SrPd4Si2 (No. 136) was studied in DFT-r2SCAN, where its V/N equals 17 Å³/atom.